Calculated properties

With TM, we obtain for intermetallic MnFe7 (Fm-3m) a density of states within about 0.2 eV of the Fermi level of 1.055 states/eV per atom, a spin polarisation near the Fermi level of -55.27 % and a largest spin moment on one atom of 3.090 μB.

With GAM, we obtain for intermetallic HfZrCdAg (P4mm) a density of states within about 0.2 eV of the Fermi level of 0.477 states/eV per atom, a mean Fermi velocity of 4.635 10⁵ m/s, a Drude plasma energy (mean over directions) of 3.823 eV, a Drude plasma energy (in the basal plane) of 3.848 eV, a Drude plasma energy (along c) of 3.775 eV and a resistivity times mean free path, ρλ (mean over directions) of 18.17 10⁻¹⁶ Ω m².

With r²SCAN+rVV10, we obtain for intermetallic Sc2RhAu (P4/mmm) a density of states within about 0.2 eV of the Fermi level of 0.626 states/eV per atom and a mean Fermi velocity of 5.201 10⁵ m/s.

With hybrid DFT (HSE06), we obtain for TaNb2Ti2N5 (tantalum niobium titanium nitride) (P3m1) a density of states within about 0.2 eV of the Fermi level of 0.352 states/eV per atom.

Calculations on Cd2Ge (cadmium germanide) (Fm-3m) with MS0 yield a density of states within about 0.2 eV of the Fermi level of 0.234 states/eV per atom and a mean Fermi velocity of 9.978 10⁵ m/s.

Calculations on intermetallic Ru2AgCu3 (Amm2) (at 6 gigapascals) with r²SCAN+rVV10 yield a density of states within about 0.2 eV of the Fermi level of 1.083 states/eV per atom.

With r²SCAN+rVV10, we obtain for VSi (vanadium silicide) (Pnma) a density of states within about 0.2 eV of the Fermi level of 0.754 states/eV per atom.

Calculations on SrTiPt2Ga (I-4m2) (-0.5% biaxial strain in the (001) plane) with hybrid DFT (HSE06) yield a density of states within about 0.2 eV of the Fermi level of 0.736 states/eV per atom, an energy relative to the unstrained cell of 0.470 meV/atom and a mean in-plane stress, positive in tension of -0.556 GPa.

Calculations on intermetallic Ta2V3Nb (R-3m) with HSE12s yield a density of states within about 0.2 eV of the Fermi level of 0.808 states/eV per atom.

With r²SCAN+D3(BJ), we obtain for SnSe2 (P63/mmc) a density of states within about 0.2 eV of the Fermi level of 0.368 states/eV per atom and an energy relative to the octahedral (1T) structure of 272.0 meV/atom.

With r²SCAN+rVV10, we obtain for TaNi2Si2 (tantalum nickel silicide) (I4/mmm) a density of states within about 0.2 eV of the Fermi level of 0.450 states/eV per atom.

Calculations on TiRu3 (Pm-3m) with DFT (r2SCAN) yield a density of states within about 0.2 eV of the Fermi level of 1.084 states/eV per atom and a mean Fermi velocity of 4.631 10⁵ m/s.

With DFT (LDA), we obtain for Hf2Ge (hafnium germanide) (I4/mcm) (biaxially strained by -3% in the (001) plane) a density of states within about 0.2 eV of the Fermi level of 0.506 states/eV per atom.

Calculations on Mo2SSe2Te (P3m1) with rVV10 yield a density of states within about 0.2 eV of the Fermi level of 0.476 states/eV per atom.

Calculations on HfTa3CN3 (Amm2) with DFT (r2SCAN) yield a density of states within about 0.2 eV of the Fermi level of 0.280 states/eV per atom.

Calculations on intermetallic Mg2PtCu (Cmmm) (keeping the Mg2PtPd lattice) with DFT (LDA) yield a density of states within about 0.2 eV of the Fermi level of 0.336 states/eV per atom.

Calculations on TiRh2In (Fm-3m) with HISS yield a density of states within about 0.2 eV of the Fermi level of 0.580 states/eV per atom and a mean Fermi velocity of 3.901 10⁵ m/s.

Calculations on AuGeAs2 (C2/m) with DFT-PBEsol yield a density of states within about 0.2 eV of the Fermi level of 0.333 states/eV per atom and a mean Fermi velocity of 9.020 10⁵ m/s.

Calculations on WZrSe2Te2 (P3m1) with DFT (LDA) yield a density of states within about 0.2 eV of the Fermi level of 0.355 states/eV per atom.

With DFT (r2SCAN), we obtain for ScRuCo2C (scandium ruthenium cobalt carbide) (P4/mmm) (biaxially strained by -2% in the (001) plane) a density of states within about 0.2 eV of the Fermi level of 0.393 states/eV per atom, a spin polarisation near the Fermi level of -23.88 %, a largest spin moment on one atom of 0.742 μB, an energy relative to the unstrained cell of 11.16 meV/atom and a mean in-plane stress, positive in tension of -7.548 GPa.

Calculations on intermetallic BaPt2In2 (I4/mmm) (at 3 gigapascals) with DFT-PBEsol yield a density of states within about 0.2 eV of the Fermi level of 0.566 states/eV per atom.

Calculations on SrMgCu2Ge2 (strontium magnesium copper germanide) (P-3m1) with MS0 yield a density of states within about 0.2 eV of the Fermi level of 0.400 states/eV per atom.

Calculations on InNb4SiC2 (P-6m2) (keeping the Nb4InGaC2 lattice) with hybrid DFT (HSE06) yield a density of states within about 0.2 eV of the Fermi level of 0.363 states/eV per atom.

With r²SCAN-L, we obtain for W6Ge2P (P-62m) a density of states within about 0.2 eV of the Fermi level of 0.765 states/eV per atom.